First-principles data

formula, symmetry, system, theory, result
ordered ZnTe0.5Se0.5, R3m, -, r2SCAN+rVV10, crystal density 5.55 g/cc; energy relative to the most stable decomposition products 31 meV atom⁻¹; E_coh 2.79 eV atom⁻¹
ZrCu4Ag, F-43m, -, PBEsol, shear modulus 72 GPa; modulus of elasticity 187 GPa
Ga2 Ir3 La1, P6/mmm, -, r2SCAN, magnetic moment per atom 0.00 Bohr magnetons per atom
Bi1 Ca1 Pd6, P4/mmm, -, revTPSS, crystal density 11.06 g/cc; total DOS at the Fermi energy 0.48 per eV per atom
PtCu2Zn, P4/mmm, -, r2SCAN, incompressibility 181 GPa
Al4 Ba7 Ge9, Fmm2, (130) face, r2SCAN, work function Φ 3.34 eV
monazite-type lanthanum orthoarsenate, P2_1/c, -, r2SCAN, incompressibility 106 GPa
Sn5 Te7, C2/m, -, PBEsol, crystal density 6.58 g/cc; energy relative to the most stable decomposition products 67 meV atom⁻¹; total DOS at the Fermi energy 0.44 per eV per atom
Al18 Fe1 Mn8 Ni9, C2/m, -, r2SCAN, incompressibility 120 GPa
In2SbSe, P4/mmm, -, r2SCAN+rVV10, Wulff shape elongation 1.18; Wulff shape flatness 1; percentage of total facet area from the dominant form in the equilibrium morphology 60 %; weighted surface energy of the Wulff shape 0.47 J/m2; formation energy of a 5-nanometer particle -0.257 eV atom⁻¹; sphericity of the equilibrium crystal shape 0.87
La1 Mn4 Si2, Cmmm, -, PBEsol, atomic volume 14.3 A^3/atom
Ba2 Mg1 O3, C2/c, (010) face, r2SCAN, E_surf 0.61 J/m2